Task: estimate the hybrid DFT (HSE06) result for Sr₄Bi₃PaO₁₂ (strontium bismuth protactinium oxide) in P-1.
Answer: formation energy per atom -2.30 eV atom⁻¹

Q: What does DFT (r2SCAN) give for beta-Ta₃Ge?
A: The K0 is 213 GPa.

Q: What does DFT (r2SCAN) give for SrTa3O6 in Immm?
A: The bandwidth of hyperbolic dispersion is 0.03 eV, the C*ab is 11, the L* is 48, the a* (redness/greenness) is 6, the b* value is -9 and the α_sol (flat surface) is 67 %.

Task: estimate the r2SCAN+rVV10 result for a (0001)-oriented WMoTe₂Se₂ surface in P-6m2.
Answer: surface energy γ 0.20 J m-2

Q: What does Meep, on r2SCAN give for intermetallic Re₄Os₂Ir in Cmcm?
A: The ER of the wire-grid polarizer (WGP) at 365 nm is 46.5 dB and the wire-grid polarizer transmittance at 365 nm is 61 %.

In the lab, Fe2O3 (corundum, R-3c) shows a smallest direct gap of 2.58 eV (photoelectrochemical spectral response).
Task: estimate the r2SCAN+U result for bixbyite-type Fe₂O₃.
Answer: calculated smallest direct gap 2.12 eV

Task: estimate the r2SCAN+rVV10 result for BiBO₃ in R-3c.
Answer: magnetic moment 0.00 Bohr magnetons per atom

Q: What does DFT (r2SCAN) give for BeB₂O₄ in P-1?
A: The lattice thermal conductivity along the a axis at 300 K from the Boltzmann transport equation with r2SCAN is 78.06 W/(m K), the component of the lattice thermal conductivity tensor along b at 300 K (DFT-r2SCAN, BTE) is 106.84 W/(m K), the κL along c at 300 K (r2SCAN-BTE) is 63.07 W/(m K), the r2SCAN BTE mean free path Λ50 at 50% thermal conductivity accumulation at 300 K is 185.9 nm, the isotropic average of the lattice thermal conductivity tensor at 300 K without isotopic disorder (phonon Boltzmann equation, r2SCAN meta-GGA) is 83.77 W/(m K) and the four-phonon contribution to the total scattering rate of heat-carrying phonons at 300 K (BTE, r2SCAN) is 1.8 %.

Q: What does r2SCAN+rVV10 give for InSb₃O₆ in Pbca?
A: The magnetic moment is 0.00 Bohr magnetons per atom.

Task: estimate the DFT (r2SCAN) result for a (110)-oriented intermetallic Hf₂Ni surface in I4/mcm (spin-paired calculation).
Answer: surface energy γ 2.21 J m-2

Task: estimate the r2SCANh result for ZnAlON in I41md.
Answer: average volume per atom 9.0 A^3/atom

Task: estimate the hybrid DFT (HSE06) result for InPaO₄ (indium protactinium oxide) in P4/mmm.
Answer: magnetic moment 0.00 Bohr magnetons per atom

As measured, WO3 (monoclinic, P21/c) has a formation enthalpy of -842.7 kJ/mol (298 K).
Task: estimate the r2SCAN+U result for WO₃ (tungsten oxide) in Pbcn.
Answer: formation energy per atom -2.20 eV atom⁻¹

Q: What does r2SCAN+U give for Mn₂TiO₆ (manganese titanium oxide) in P-31m?
A: The magnetic moment is 0.00 Bohr magnetons per atom.

Task: estimate the Boltzmann equation in r2SCAN result for NaCu₃TiSe₄ (sodium copper titanium selenide) in P-43m (temperature: 300).
Answer: orientation-averaged phonon thermal conductivity at 300 K from r²SCAN Boltzmann transport calculations 1.59 W/(m K), lattice thermal conductivity along the least conductive direction at 300 K (BTE, r2SCAN) 1.59 W/(m K), max/min LTC anisotropy at 300 K (DFT-r2SCAN + BTE) 1.00, mean fractional phonon linewidth at T = 300 K from r²SCAN Boltzmann transport calculations 3.87 % and off-diagonal fraction κOD/κL at 300 K (BTE, r2SCAN) 9.17 %

Task: estimate the hybrid DFT (HSE06) result for Lu2Sn2O7 in Imma.
Answer: calculated smallest direct gap 3.91 eV, density 8.42 g/cm^3 and energy above the convex hull of competing phases 90 meV per atom